First-principles data

At the r2SCAN+U level, Ba2CoSbO6 in I4/mmm shows a largest spin moment within a sphere of 2.94 μB.
At the r2SCAN level, BaLuCuSe2S in Cmcm shows a quadrupole coupling size (Lu) of 222 MHz, a highest NQR line (Lu) of 43.0 MHz, a field gradient Vzz (Cu) of 0.30 ×10²¹ V/m², a field gradient's asymmetry (Cu) of 0.72, a quadrupole coupling size (Cu) of 1.62 MHz and a highest NQR line (Cu) of 0.877 MHz.
According to r2SCAN+rVV10 shifted to the HSE06 gap, BiAgRbCs in P21/m has a refractive index at long wavelengths of 2.75, an electronic permittivity of 7.55, a refractive index at 589 nm of 3.93, a birefringence at long wavelengths of 0.442, a birefringence at 589 nm of 1.114 and an onset of direct absorption at 1 per μm of 1.72 eV.
At the r2SCAN+rVV10 level, V2PdSe2S4 in C2/m shows a plasma frequency of 2.12 eV, a rms Fermi velocity of 3.97 ×10⁵ m/s, a resistivity times mean free path of 46.6 ×10⁻¹⁶ Ω m², a lowest plasma frequency of 0.59 eV, a highest plasma frequency of 3.35 eV and a resistivity times mean free path along best axis of 20.5 ×10⁻¹⁶ Ω m².
At the r2SCAN level, AlDy in Pbcm shows an electrons per atom (filled shells, Dy 5d) of 2.1, a band centre from the Fermi level (filled shells, Dy 5d) of -1.67 eV, an electrons per atom (filled shells, Al 3p) of 2.3 and a band centre from the Fermi level (filled shells, Al 3p) of -2.32 eV.
At the r2SCAN level, Ru5Mg2B4 in Pbam (remark: metallic, and in good metals electrons carry most of the heat) shows an electronic thermal conductivity by Wiedemann Franz at 300 K (PBEsol) of 25 W/(m K), a bulk over shear modulus of 1.92, a longitudinal sound speed of 7.20 km/s, a transverse sound speed of 4.00 km/s, a mean sound speed of 4.45 km/s, a Debye temperature of 593 K and a minimum lattice thermal conductivity of 1.7 W/(m K).
According to r2SCAN, Mn2VNb in Pmma has a states at the Fermi level per eV per atom of its element (Nb 4d) of 0.73, a states at the Fermi level per eV per atom of its element (V 3d) of 0.38 and a states at the Fermi level per eV per atom of its element (Mn 3d) of 0.55.
At the r2SCAN level, Co5V4 in I4/mmm shows a bulk modulus of 189 GPa.